Crystal  Symmetry  Case  Theory  Remark  Result
La3ScAu2  Ibam  197Au Mössbauer spectrum  r²SCAN  -  quadrupole splitting ΔE_Q of Au -1.22 mm/s; electric field gradient V_zz at Au -11.3 ×10²¹ V/m²; quadrupole asymmetry parameter for gold 0.32
Rb3Ag2CrF9  P-3m1  -  HSE  -  size of the largest magnetic moment inside any chromium atomic sphere 2.59 μ_B; size of the largest magnetic moment inside any silver atomic sphere 0.33 μ_B; size of the largest magnetic moment inside any fluorine atomic sphere 0.20 μ_B
FeSbO₂F₂  C2/c  -  r²SCAN  -  molecular-field ordering temperature 342 K; Curie–Weiss θ -359 K; magnon bandwidth W 38 meV; maximum magnon velocity 15 km/s
Ba₃MnFe₂O₈  P3̄m1  -  r²SCAN+SOC  -  Mn orbital magnetic moment (spin quantization axis along c) -0.014 μ_B; Fe orbital magnetic moment (spin quantization axis along c) 0.014 μ_B; orbital magnetic moment of manganese with spins along the a axis -0.014 μ_B; orbital magnetic moment of iron with spins along the a axis 0.014 μ_B
Y₅Ru₂Au  I4/mcm  -  r²SCAN  -  magnitude of the Au quadrupole coupling constant 86.1 MHz; position of the highest-frequency peak in the gold NQR spectrum 43.1 MHz
NaTa3O8  Ibam  W on Ta's site, site 8j at 0.24 0.26 0  r²SCAN with HSE06 band edges  -  zero-phonon transition energy for hole capture by the q = 0 defect 3.40 eV; Franck-Condon shift d_FC for capture of a hole by a center of charge 0 0.74 eV; mean energy of the phonons coupled to hole capture by a centre of charge 0 84 meV; lower limit of the Huang-Rhys parameter for hole capture at q = 0 8.8; classical activation energy for non-radiative capture of a hole by the defect with charge 0 2.38 eV; E_em (radiative h⁺ capture, initial charge 0) 2.66 eV
BiU₂O₂  I4/mmm  -  r²SCAN  -  U 5f electron count per atom (filled states) 3.0; barycentre of the filled part of the U 5f band referenced to the Fermi energy -0.79 eV; O 2p electron count per atom (filled states) 4.6; barycentre of the filled part of the O 2p band referenced to the Fermi energy -5.96 eV
BaO₂(001) (I4/mmm)/ZnGa₂O₄(100) (Fd3̄m)  -  -  r²SCAN+rVV10 with HSE06 band edges  this method missed its lab check  valence band step from ZnGa₂O₄ to BaO₂ 1.31 eV; conduction band step from ZnGa₂O₄ to BaO₂ 0.75 eV
Ti3AlC2 on H-terminated diamond(001)  -  -  r²SCAN with HSE06 band edges  this method failed its lab check  barrier height Φ_Bp 0.29 eV
Ba3Sn2O7  I4/mmm  interstitial Sn  r²SCAN with HSE06 band edges  further charges may be stable  classical activation energy for non-radiative capture of a hole by the defect with charge +2 0.19 eV
Sc4Ir2Si  R-3m  -  r²SCAN  -  electric field gradient V_zz at Ir -6.53 ×10²¹ V/m²; quadrupole asymmetry parameter for iridium 0.00; magnitude of the Ir quadrupole coupling constant 129 MHz; position of the highest-frequency peak in the iridium NQR spectrum 64.4 MHz
ZnS (zinc sulfide)  P3m1  hole transport  HSE06+SOC  -  Seebeck coefficient at 600 K and a carrier concentration of 1e+18 cm⁻³ 658 uV/K; Seebeck coefficient at 600 K and a carrier concentration of 1e+19 cm⁻³ 460 uV/K; Seebeck coefficient at 600 K and a carrier concentration of 1e+20 cm⁻³ 269 uV/K; Seebeck coefficient at 600 K and a carrier concentration of 1e+21 cm⁻³ 110 uV/K
HgInVCl₆  C2  -  r²SCAN+U+rVV10  -  electric field gradient V_zz at Hg -2.05 ×10²¹ V/m²; quadrupole asymmetry parameter for mercury 0.08; magnitude of the Hg quadrupole coupling constant 19.2 MHz; position of the highest-frequency peak in the mercury NQR spectrum 9.62 MHz
SrHI (strontium hydride iodide)  P4/nmm  electron carriers  HSE06+SOC  -  maximum PF/τ at 600 K with a Seebeck coefficient of at least 100 μV/K in magnitude 24 ×10¹⁰ W/(m K² s)
Ba8Ni2Cu  C2/m  -  r²SCAN  -  electric field gradient V_zz at Ni -3.85 ×10²¹ V/m²; quadrupole asymmetry parameter for nickel 0.19; magnitude of the Ni quadrupole coupling constant 15.1 MHz; position of the highest-frequency peak in the nickel NQR spectrum 7.59 MHz; electric field gradient V_zz at Cu 2.38 ×10²¹ V/m²; quadrupole asymmetry parameter for copper 0.71
tetragonal scheelite bismuth vanadate  I4₁/a  antisite bismuth on the vanadium sublattice (Bi_V), in the growth that favours it most  r²SCAN with HSE06 band edges  further charges may be stable  ΔH_f (E_F = E_VBM + E_g/2) 1.93 eV
hexagonal lithium peroxide  -  -  r²SCAN shifted to the HSE06 gap  -  threshold energy for direct absorption of 10 per micrometer 5.50 eV
LaYIrO6  P-31c  -  r²SCAN+SOC  -  MCA constant 3.23 MJ/m³; magnetocrystalline anisotropy energy 2.7 meV per magnetic atom
eulytite-type bismuth germanate  -  substitutional aluminum on the germanium site (AlGe), in the growth that favours it most  r²SCAN with HSE06 band edges  further charges may be stable  ΔH_f (E_F = E_VBM + E_g/2) 0.02 eV
K6Si2O7  P21/c  at 300 K  r²SCAN  -  phonon thermal conductivity in the a direction inside one 100 nm grain 0.98 W/(m K)
Ra₂In₂O₅  Ima2  substitutional chlorine on the oxygen site (ClO), site 8c at 0.14 0.05 0.48, in the growth that favours it most  r²SCAN with HSE06 band edges  -  E_form at the VBM (q = +1) -0.30 eV
EuAuCd  Pnma  197Au Mössbauer spectroscopy  r²SCAN  -  quadrupole splitting ΔE_Q of Au 2.46 mm/s; electric field gradient V_zz at Au 21.4 ×10²¹ V/m²; quadrupole asymmetry parameter for gold 0.74
Ta₆Nb₅  C2/m  -  r²SCAN  -  hyperbolic bandwidth 0.00 eV
Ag₄Au₂In  C2/m  197Au Mössbauer spectroscopy  r²SCAN  -  quadrupole splitting ΔE_Q of Au 2.06 mm/s; electric field gradient V_zz at Au 19.4 ×10²¹ V/m²; quadrupole asymmetry parameter for gold 0.11